Calculated properties

Q: What does r²SCAN+U give for CaCr2(P2O7)2 (P1)?
A: The C11 is 138 GPa, the C12 is 72.1 GPa, the C13 is 41.7 GPa, the C22 is 215 GPa, the C23 is 32.1 GPa and the C33 is 205 GPa.

Task: estimate the r²SCAN result for Hf2 Sc1 Zr4 (#166).
Answer: 3d-projected electron count per Sc site in the occupied bands 1.8, barycentre of the filled part of the Sc 3d band referenced to the Fermi energy -0.97 eV, 5d-projected electron count per Hf site in the occupied bands 3.0, barycentre of the filled part of the Hf 5d band referenced to the Fermi energy -1.68 eV, 4d-projected electron count per Zr site in the occupied bands 3.1 and barycentre of the filled part of the Zr 4d band referenced to the Fermi energy -1.48 eV

Q: What does r²SCAN+U give for Mg14AlCrO16 (Pmmm)?
A: The Vzz(Al) is -4.81 ×10²¹ V/m², the EFG asymmetry (Al) is 0.43, the size of the Al NMR quadrupolar coupling CQ is 17.1 MHz, the highest pure quadrupole resonance frequency of aluminum is 4.95 MHz, the Vzz(Cr) is 7.83 ×10²¹ V/m² and the EFG asymmetry (Cr) is 0.45.

Q: What does r²SCAN give for Cr3 Mn1 Nb2 (#166)?
A: The ρλ along the worst axis is 14.3 ×10⁻¹⁶ Ω m² and the current spin polarization is -12 %.

Q: What does r²SCAN give for Co1 Sb1 Te1 (#31)?
A: The bandwidth of hyperbolic dispersion is 0.07 eV and the ⟨ε2^inter⟩ (800–2500 nm) is 8.2.

Task: estimate the r²SCAN result for B4 H16 Li1 Sc1 (#37).
Answer: me* 7.10 m_0

Task: estimate the r²SCAN+rVV10 result for Li1 Pu2 Rb1 Se4 (#63).
Answer: atomic volume 28 Å³ per atom

Task: estimate the r²SCAN+rVV10 result for Cs2 Cu2 Se4 Th1 (#12).
Answer: size of the Cu NMR quadrupolar coupling CQ 7.46 MHz, highest pure quadrupole resonance frequency of copper 4.22 MHz, Vzz(Th) 11.2 ×10²¹ V/m², EFG asymmetry (Th) 0.52, size of the Th NMR quadrupolar coupling CQ 846 MHz and highest pure quadrupole resonance frequency of thorium 242 MHz

Q: What does r²SCAN give for Co1 Ni2 Pt9 (#123)?
A: The Co 3d partial density of states at the Fermi level per eV per Co atom is 0.68, the Ni 3d partial density of states at the Fermi level per eV per Ni atom is 1.98 and the Pt 5d partial density of states at the Fermi level per eV per Pt atom is 0.99.

Q: What does r²SCAN give for Au2 Ba3 (#167)?
A: The density of states at the Fermi level with spin-orbit coupling is 0.69 per eV per atom.

Task: estimate the r²SCAN result for Au6 Ca1 Y1 (#12).
Answer: atomic volume 20 Å³ per atom

Q: What does r²SCAN give for Gd1 N7 Ra1 Si4 (#186)?
A: The μ_0M_s is 0.51 T.

Q: What does r²SCAN give for Y2FePt3Ge4 (P-4m2)?
A: The distance between the nearest platinum and germanium atoms is 2.45 Å, the distance between the nearest iron and germanium atoms is 2.50 Å and the distance between the nearest yttrium and germanium atoms is 3.15 Å.

Task: estimate the r²SCAN result for Cu1 Pt2 Si4 (#166).
Answer: bandwidth of hyperbolic dispersion 0.00 eV and ⟨ε2^inter⟩ (800–2500 nm) 26

Q: What does r²SCAN give for Ag1 Al4 Ba2 Zn3 (#115)?
A: The position of the reflectivity dip is 460 nm and the reflectance at the dip minimum is 52 %.

Q: What does HSE06 give for Bi1 Sb1 Sc2 (#194)?
A: The calculated Eg^SOC is 0.00 eV.